V2NbZrGe2 [#99] by rSCAN => near-Fermi-level density of states (DOS, window half-width ≈ 0.2 eV) 0.402 states/eV per atom
WGe2 [#139], +2.4% biaxial (110) strain at constant perpendicular cell length by DFT-PBEsol => near-Fermi-level density of states (DOS, window half-width ≈ 0.2 eV) 0.327 states/eV per atom, average band velocity magnitude at EF 4.621 10⁵ m/s, ΔE vs. the undeformed cell 24.63 meV per atom, mean in-plane normal stress in the tension-positive convention 10.38 GPa
Hf4CoCu3 [Pmm2] by DFT-PBEsol => near-Fermi-level density of states (DOS, window half-width ≈ 0.2 eV) 0.928 states/eV per atom
NiCoW2Nb4 [#166] by DFT-r2SCAN => near-Fermi-level density of states (DOS, window half-width ≈ 0.2 eV) 0.843 states/eV per atom, DOS spin polarization near EF 1.90 %, maximum site-projected spin moment 1.633 Bohr magnetons
Co2YSi2 [#139], under an applied pressure of 5 GPa by vdW-DF-C09 => near-Fermi-level density of states (DOS, window half-width ≈ 0.2 eV) 0.571 states/eV per atom
Au2LaSbAs [#129] by DFT-r2SCAN => near-Fermi-level density of states (DOS, window half-width ≈ 0.2 eV) 0.318 states/eV per atom
AgCl4 [#12] by r²SCAN+D3(BJ) (remark: doubtful) => near-Fermi-level density of states (DOS, window half-width ≈ 0.2 eV) 0.600 states/eV per atom
Pd6ScGe2 [#189], lattice fixed to that of ScPd6Sn2 by DFT-PBEsol => near-Fermi-level density of states (DOS, window half-width ≈ 0.2 eV) 0.365 states/eV per atom, G_VRH 25.53 GPa, modulus of elasticity (Hill average) 70.68 GPa, C11 147.2 GPa, C12 111.3 GPa, C13 78.47 GPa
UPt4Sn [F-43m] by optB88-vdW => near-Fermi-level density of states (DOS, window half-width ≈ 0.2 eV) 1.491 states/eV per atom, DOS spin polarization near EF 78.29 %, maximum site-projected spin moment 2.089 Bohr magnetons
PtCr2B2 [#71] by DFT-HSE06 (remark: not the ground state; doubtful) => near-Fermi-level density of states (DOS, window half-width ≈ 0.2 eV) 0.360 states/eV per atom
B2 FeSi, uniaxial [001] strain of -0.5% by DFT-PBEsol => near-Fermi-level density of states (DOS, window half-width ≈ 0.2 eV) 0.352 states/eV per atom, ΔE vs. the undeformed cell 0.342 meV per atom, uniaxial stress σ (positive in tension) -2.101 GPa
CdAsI [#11], (001)-plane biaxial strain: -3% by HSE06+D3(BJ) => near-Fermi-level density of states (DOS, window half-width ≈ 0.2 eV) 0.115 states/eV per atom